Calculated properties

compound	symmetry	theory	result
MgZn2Cl6	Ibam	r2SCAN+rVV10	Zn 3d electron count per atom (filled states) 10; occupied Zn 3d band centre relative to the VBM -4.75 eV; Cl 3p electron count per atom (filled states) 5.7; occupied Cl 3p band centre relative to the VBM -1.30 eV
LiMnS5Y2	Cmc21	r2SCAN meta-GGA	Y 4d electron count per atom (filled states) 1.8; Mn 3d electron count per atom (filled states) 5.4; occupied Mn 3d band centre relative to the VBM -2.82 eV; S 3p electron count per atom (filled states) 4.8; occupied S 3p band centre relative to the VBM -2.56 eV
TaIrZn2	Pmmn	r2SCAN meta-GGA	Ta 5d electron count per atom (filled states) 4.3; occupied Ta 5d band center relative to the Fermi level -2.90 eV; Ir 5d electron count per atom (filled states) 8.1; occupied Ir 5d band center relative to the Fermi level -3.62 eV; Zn 3d electron count per atom (filled states) 9.9; occupied Zn 3d band center relative to the Fermi level -7.67 eV
C16H15NO5	P21	r2SCAN+rVV10	N 2p electron count per atom (filled states) 3.1; occupied N 2p band centre relative to the VBM -5.63 eV